Computed values

According to PBE+D3(BJ), Ga₅AlP₂NAs₃ (Pm, monoclinic) (remark: doubtful: it includes the strain energy of another functional's geometry) has a mixing energy relative to Ga₅AlP₃As₃ and Ga₅AlN₃As₃ in the Pm structure of 36.29 meV atom⁻¹. According to DFT (PBE), GaAl7N6P2 (P1) has a unit-cell edge length a of 3.322 angstrom, a cell parameter along the b axis of 5.730 angstrom and a c-axis length of 11.24 angstrom. At the DFT (PBEsol) level, W(Mo)⁰ in ordered W₀.₅Mo₀.₅Si₂ (Cmmm, orthorhombic) (36-atom supercell, elemental reference states) shows an E_form of 0.48 eV. At the EAM (force field) level, the (10-10) face of AgAl (R-3m, rhombohedral) (film 5.9 angstroms in thickness) shows a surface energy of 1.11 J/m2. According to DFT (PBEsol), Mg₄SnSiO₈ (F-43m, cubic) has an atomic volume of 10.4 Å^3/atom. At the r2SCAN meta-GGA level, ZrMoIr₂Si₂ (Pmn2₁, orthorhombic) shows a DOS within ~0.4 eV of EF of 0.507 states/eV per atom. At the PBE+D4 level, the (100) face of In₃P₂Sb (Imm2, orthorhombic) (film 8.7 angstroms in thickness) shows an ionization energy of 4.94 eV. At the PET-OMAD-S (machine-learned potential) level, ZrNbCN (P3m1, trigonal) shows a lowest zone-centre optic mode frequency (negative when imaginary) of 177.3 cm^-1. At the PET-OMAD-S (machine-learned potential) level, ordered Hf₀.₅Ti₀.₅S₂ (Pc, monoclinic) shows a Hill-averaged shear modulus GH of 37.59 GPa, a polycrystalline Young's modulus (Hill) of 97.13 GPa, a ν_VRH of 0.292, a speed of sound (longitudinal, polycrystalline) of 4.907 km/s, a transverse elastic wave velocity in the polycrystal of 2.660 km/s and a Debye temperature derived from elastic moduli of 334.3 K. According to DFT (PBEsol), Cᵢ⁰ in fcc copper (simulation box of 27 atoms) has a DOS within ~0.4 eV of EF of 0.318 states/eV per atom. When Al2Cu (I4/mcm) is measured, the formation enthalpy is -9.75 kcal/mol, or -0.141 eV/atom (298 K). According to PW91, θ-Al₂Cu (I4/mcm, tetragonal) (remark: doubtful: it includes the strain energy of another functional's geometry) has a formation enthalpy of -0.15 eV per atom. According to DFT (PBE), the (100) surface of Ni2GeSi (Pmn21) (6.8 Å film) has a DOS within ~0.2 eV of EF of 0.460 states/eV per atom. At the DFT (PBEsol) level, the (010) face of Be₃Zn₃S₄Se₂ (Cm, monoclinic) (film 11.2 angstroms in thickness) shows a CBM depth below vacuum of 3.31 eV. According to DFT-LDA, the (11-20) surface of Ge2SiC (P3m1) (8.8 Å film) (remark: doubtful: it includes the strain energy of another functional's geometry) has a surface energy of 0.61 J/m2. According to MACE-MPA-0 (machine-learned potential), the (110) face of Sc₂AlN₃ (I4/mmm, tetragonal) (film 11.0 angstroms in thickness) has a surface energy of 0.99 J/m2. At the PET-OMat-S (machine-learned potential) level, a neutral Si-on-C antisite in Si7C (P-43m) (32-atom cell, Si-rich) shows an E_form of 0.01 eV. According to AM05, Mo₃CoB₃ (Cmcm, orthorhombic) has a DOS within ~0.4 eV of EF of 0.469 states/eV per atom. At the DFT (PBEsol) level, Co₇Al₉ (Pm-3m, cubic) shows a unit-cell edge length a of 5.740 angstrom. At the r2SCAN meta-GGA level, O(N) (site 2 of 2) in Zr₂NbCN₂ (Imm2, orthorhombic) (1 of 10 replaced) shows an energy of substitution of -1.57 eV. According to MACE-MPA-0 (machine-learned potential), a neutral Li interstitial in MgZn5O6 (P3m1) (36-atom cell, from the pure elements) has an E_form of -0.11 eV. According to DFT (PBE), the (11-20) surface of Pb2TeS (R-3m) (4.4 Å film) (remark: doubtful: it includes the strain energy of another functional's geometry) has a surface energy of 0.15 J/m2. At the DFT (PBEsol) level, In₂AlP₃ (Imm2, orthorhombic) shows a calculated smallest valence-to-conduction band gap at the same k-point of 1.291 eV. According to DFT (PBE), V(Mg)⁰ in β-NaFeO2-type magnesium silicon nitride (simulation box of 32 atoms) has a net spin magnetisation per cell of 2 μB and a maximum local spin moment of 0.294 μB. At the WC level, a nanosheet of vanadium(IV) selenide shows a DOS within ~0.4 eV of EF of 0.619 states/eV per atom.